Simulation summary

- C54-titanium disilicide, uniaxially strained by +3% along [001], zero transverse strain: PBEsol density of states within about 0.2 eV of the Fermi level 0.398 states/eV per atom
- Ni₂SeTe (P6̄m2, #187): PBEsol (remark: doubtful) volume 16.3 Å³/atom
- Ba2SrTi3O9 (Pmm2), +1% uniaxial strain along [100]: r2SCAN longest distance from Ba to its first shell of neighbours 2.884 Å, mean transverse strain -0.327 %
- LaFeZn₂ (P4/mmm, #123): PBE (remark: not the ground state) magnetic moment 0.54 μB/atom
- NaLiMg₂F₆ (Amm2, #38): LDA (remark: doubtful) hole mass (harmonic mean over directions) 2.155 m_e
- AlGaN₂ (R3̄m, #166): optB88-vdW computed smallest direct gap 2.635 eV
- InLiO (P4/mmm): LDA density 6.016 g/cm³, mean distance to the nearest neighbour 2.119 Å, lattice constant a 2.932 Å, lattice constant c 4.423 Å, mean distance from the Li site to its 2 nearest neighbours 2.073 Å
- Zn₇CdS₈ (P3m1, #156): PBE formation energy -0.77 eV/atom